InAs [P63mc], I2 stacking fault on (0001), repeated every 50 Å / TASK on r²SCAN geometries (remark: not checked against measurements) / theoretical band gap of the perfect crystal: 0.740 eV
the product complex of the gas-phase ligand exchange MoO2Br2 + Al(N(CH3)2)3 → MoO2(N(CH3)2)Br + Al(N(CH3)2)2Br, singlet / ωB97X-D3(BJ) / entropy relative to the separated reactants at 298 K and 1 bar: -198.9 J/(mol K) / bond length d_Mo–N of the additional bond between the two reacting species: 2.21 Å / MBO(Mo–N) for the additional bond between reactants 1 and 2: 0.59 / bond length d_O–Al of the additional bond between the two reacting species: 1.80 Å / MBO(O–Al) for the additional bond between reactants 1 and 2: 0.78 / net charge of the first reactant fragment from Hirshfeld population analysis: -0.22 e
MoF6 on CH3-precovered Mo(110) (5.3 CH3/nm²), lateral cell area: 1.12 nm² / RPBE//rev-vdW-DF2 (remark: the same calculation in rev-vdW-DF2 missed its lab check on clean surfaces; it binds differently on the clean surface) / coverage-induced change in adsorption energy from the clean surface (positive if weaker): 0.53 eV
gaseous InMeEt, name: ethyl(methyl)indium / B2GP-PLYP-D3(BJ)//ωB97X-D3(BJ) (remark: not checked against measurements) / ionization energy without geometry relaxation: 6.64 eV / adiabatic IP: 5.71 eV / electron affinity at the fixed neutral geometry: 0.79 eV / adiabatic EA: 1.24 eV / vertical electron detachment energy of the anion: 1.46 eV
amorphous In-Ga-Zn-O (In:Ga:Zn = 5:1:6), O atom (bonded to 2 In and 2 Zn at 2.03 to 2.18 Å), pristine structure from quench run 3 / r²SCAN with semicore states (remark: such values missed their lab check; a learned potential made the glass) / ¹⁷O NMR quadrupolar coupling parameter C_Q: 3.10 MHz
a-In-Zn-O (cation ratio In:Zn = 1:2), In atom (bonded to 6 O; 2.56 Å from the defect) at interstitial H (charge -1; as a hydroxyl; nearest metals In at 2.6 Å, Zn at 2.7 Å, In at 2.8 Å, Zn at 2.8 Å and Zn at 2.9 Å) / LAK on r²SCAN geometries (remark: such values missed their lab check, which had only other elements; a learned potential made the glass; metals trap two of the electrons, and in HSE06 such forms are almost never as stable as charge +1; includes a lasting rearrangement of the glass) / C_Q(¹¹⁵In): -141 MHz
reaction OCH3(g) + e⁻ → CH3⁺(g) + O(g) + 2e⁻, parent molecule: methoxy radical / ωB97M-V//ωB97X-D3(BJ) (remark: not checked against measurements) / thermodynamic energy threshold E_thr at 0 K: 13.67 eV
bare TiN(100), reaction Zr(NMe2)4 → C8H23N4Zr* + H* (by C-H scission, on the surface's metal atoms; Zr(NMe2)4 = tetrakis(dimethylamido)zirconium), 1.16 nm² cell / rev-vdW-DF2//r²SCAN+rVV10 (remark: not checked against measurements) / reaction energy before product desorption, relative to the separated reactants: -2.49 eV
zirconium–lead neutral-atom pair in isolation, lowest state found, referenced to the free atoms / scalar-relativistic LDA (remark: not checked against measurements; lacks spin-orbit coupling, which matters here) / potential energy of interaction with the atoms 1.1 Å apart: 185.1 eV / potential energy of interaction with the atoms 1.2 Å apart: 122.7 eV / potential energy of interaction with the atoms 1.3 Å apart: 82.20 eV / potential energy of interaction with the atoms 1.4 Å apart: 55.19 eV / potential energy of interaction with the atoms 1.5 Å apart: 36.77 eV / potential energy of interaction with the atoms 1.6 Å apart: 23.94 eV
β-silicon nitride [P63/m, no. 176], C–Ge defect pair (C_N–Ge_Si), charge 0, spin 1/2, on the N site with 3 Si at a mean 1.73 Å, about Cs symmetry, nucleus: Si with 3 N at 1.73 Å and 1 C at 1.80 Å, 1.8 Å from the atom with the most spin, mean of 2 alike / DD-PBE0 on HSE06 geometries / ∫(ρ↑ − ρ↓) dV over the atom's Voronoi cell: 0.018 electrons
amorphous HfO2 with 6.7×10¹⁴ OH/cm², reaction O-H* + HfCp(NMe2)3 → O-Hf(C5H5)(NMe2)2* + HNMe2 (HfCp(NMe2)3 = (cyclopentadienyl)tris(dimethylamido)hafnium) at a full inhibitor layer of butanethiol (bound by BuSH + OH* → C4H9S* + H2O; 3.3 per nm²), less one molecule per cell,, lateral cell area 1.19 nm², under 10 Pa of gas / transition-state theory on r²SCAN+rVV10 (remark: not checked against measurements; an unconfirmed saddle; one patch of a glass that a learned potential made; the separated products may be too high; with estimated vibrations) / log10(r_net / s⁻¹) per site at 150 °C, competing reactions neglected: 3.5 / log10(r_net / s⁻¹) per site at 250 °C, competing reactions neglected: 1.5 / log10(r_net / s⁻¹) per site at 350 °C, competing reactions neglected: 0.1
clean Ru(0001) surface, surface Ru atom (bonded to 9 Ru, and to 2 C of the adsorbate; level with the adsorbate-free surface's top heavy atom; one of 2 alike) beside intact adsorbed pyridine, 0.99 nm⁻² coverage / r²SCAN+rVV10 / length of the shortest ruthenium–ruthenium bond: 2.60 Å / largest bond length d(Ru–Ru): 2.77 Å / distance from Ru to the nearest C atom of the adsorbate: 2.15 Å / Ru-C bond length to adsorbate (max): 2.48 Å
a regular Al-O bond near the interface of amorphous Al2O3 on β-Ga2O3(-201), 1.7 Å into the amorphous Al2O3 from interface 1, total charge 0, reaction: among the atoms of Al-O + H2, a step that breaks Al-O and forms Al-H / RPBE (remark: one path at one site in one model; a more direct path may be much lower; an end point may not be fully relaxed; not checked against measurements) / reverse barrier: 0.30 eV
gaseous MgH(OEt), name: ethoxohydridomagnesium / ωB97M-V//ωB97X-D3(BJ) / oxygen 2p content of the orbital vacated by vertical electron removal: 72 % / hydrogen 1s content of the orbital vacated by vertical electron removal: 18 % / carbon 2p content of the orbital vacated by vertical electron removal: 7 % / r_rms (ionized orbital, vertical ionization): 1.3 Å
electron-induced loss of a singly charged hydrogen cation from gas-phase HONO leaving neutral NO2 and 2 free electrons, parent molecule: nitrous acid / B2GP-PLYP-D3(BJ)//ωB97X-D3(BJ) (remark: this method's mean absolute error is over its lab check's limit) / thermodynamic energy threshold E_thr at 0 K: 16.65 eV
aqueous [Cu(CH2N5)(H2O)5]⁺ ion, octahedral, doublet, ligand bound by 1 ring N; ligand, in any protonation state: 5-aminotetrazolate / B3LYP-D4/C-PCM with no outer waters / O-H bond distance (most positive H): 0.972 Å / zero-point vibrational energy: 462.5 kJ mol⁻¹ / Cu coordination number: 6
Co native oxide surface model: wurtzite CoO(0001), 5.7 OH/nm², all bridging, reaction O-H* + MoOF4 → O-MoF4(OH)*, slab cell with a surface area of 1.40 nm² / r²SCAN+rVV10 (remark: other bonds change too) / H–O separation at the saddle point for the bond that forms: 1.17 Å / Mo–O separation at the saddle point for the bond that forms: 1.78 Å / d_TS(O–H) of the bond cleaved in the reaction: 1.26 Å / lower bound on the imaginary frequency of the transition state: 845 cm-1
zircon-type ZrSiO4, missing Si atom, minimum-energy configuration at every charge state / HSE06 (remark: a doubtful state; the supercell may bias an open shell's anisotropy; not checked against measurements) / E_f(strained) − E_f(unstrained) for q = -1 at E_F = E_VBM, hydrostatic ΔV/V_0 = -1.5%: 85 meV / E_f(strained) − E_f(unstrained) for q = -1 at E_F = E_VBM, hydrostatic ΔV/V_0 = +1.5%: -116 meV / strain-induced shift in formation energy under -2% in-plane biaxial strain on (001), q = -1, E_F = E_VBM: 174 meV / strain-induced shift in formation energy under +2% in-plane biaxial strain on (001), q = -1, E_F = E_VBM: -296 meV / change in defect formation energy at -1% strain under uniaxial stress along [100] for charge state -1, most favorable orientation, Fermi level at the VBM: 40 meV / change in defect formation energy at +1% strain under uniaxial stress along [100] for charge state -1, most favorable orientation, Fermi level at the VBM: -76 meV
reaction AlH(NiPr2)⁺(g) → AlH⁺(g) + NiPr2(g) / ωB97M-V//ωB97X-D3(BJ) (remark: not checked against measurements) / 0 K dissociation energy: 4.76 eV
electron-impact fragmentation of InCl(NH2)2 gas into the cation In(NH2)2⁺ and the atomic anion Cl⁻ / CCSD(T)//ωB97X-D3(BJ) (remark: not checked against measurements) / thermodynamic energy threshold E_thr at 0 K: 7.22 eV
MoI* → Mo* + I* on Si-terminated Mo3Si(110) / r²SCAN+rVV10//rev-vdW-DF2 (remark: the same calculation in rev-vdW-DF2 missed its lab check) / E_a from the adsorbed reactant: 0.95 eV
reaction Rh(acac)3(g) + 9 (CH3)2NNH2(g) → Rh(s) + 9 CH3NCH2(g) + 9 HCN(g) + 6 CO(g) + 39/2 H2(g), acac: acetylacetonate / rev-vdW-DF2 (remark: this method missed its lab check, putting depositions too far uphill) / electronic energy change of the reaction, ΔE: 26.12 eV / ΔG_rxn (200 °C, each gas at 1 bar): -2.91 eV / ΔG_rxn (300 °C, each gas at 1 bar): -7.76 eV / ΔG_rxn (400 °C, each gas at 1 bar): -12.65 eV
polar o-phase (Pca21) Hf0.5Zr0.5O2 (001) film with 3 layers of metal ions and vacuum on both sides, polarization along the c axis, alternating Hf/Zr layers, bare surfaces / HSE06 on r²SCAN+rVV10 geometries (remark: not checked against measurements) / parent-crystal ΔE vs. bulk monoclinic (P21/c): 67.1 meV per cation
gas-phase CS2 fragmenting into CS and atomic sulfur / PBE0-D3(BJ)//ωB97X-D3(BJ) (remark: not checked against measurements) / bond dissociation energy D_0: 4.93 eV